crystal & symmetry & system & measured & theory & remark & result \\
\hline
orthorhombic AlGaNSb & Pmc2₁, no. 26 & - & - & PBEsol & doubtful: it includes the strain energy of another functional's geometry & heat of formation -0.22 eV atom⁻¹ \\
LuCuO2 & R-3m & at 1.5 GPa & - & mBJ & - & calculated direct band gap 3.034 eV \\
tetragonal Ba₂O₈TeW & I-4, no. 82 & - & - & r²SCAN & doubtful & hole effective mass m_h* harmonically averaged over directions 3.698 m₀ \\
trigonal N₄Sn₃ & P31c, no. 159 & - & - & mBJ & doubtful & hole effective mass m_h* harmonically averaged over directions 1.769 m₀ \\
trigonal S₄Te₄VW₃ & P3m1, no. 156 & - & - & PBE+D3(BJ) & - & net spin moment 0.06 μB per atom \\
rhombohedral Li₂NbO₆Sb & R3, no. 146 & - & - & PBEsol & - & mass density 5.168 g/cm³; ⟨d_NN⟩ 1.963 angstrom; unit-cell parameter a 5.137 angstrom; length of lattice vector c 13.69 angstrom; average Sb-site bond length (6 nearest neighbors) 1.991 angstrom \\
CdMg4SSe4 & Imm2 & - & - & PET-OMat-S (machine-learned potential) & - & volume per atom 26.8 Å^3/atom \\
La2TiNiO6 & P4/mmm & - & - & PBEsol & - & net spin moment 0.06 μB per atom \\
trigonal Al₃AsP₂ & P3m1, no. 156 & ε_[0001] = +1%, uniaxial & - & PBE & - & E_strained − E_unstrained 0.992 meV per atom; axial stress under uniaxial loading (tensile positive) 1.451 GPa \\
orthorhombic AlSi & Cmmm, no. 65 & keeping the GeAl lattice & - & PBEsol & - & ⟨d_NN⟩ 2.820 angstrom; average Si-site bond length (10 nearest neighbors) 2.853 angstrom \\
InSc2AlN4 & P2/m & - & - & PBE & - & m_e* 0.52 m₀ \\
bcc Fe & Im-3m & - & saturation moment per atom = 2.2 μB (bulk) & PBE & - & net spin moment 2.17 μB per atom \\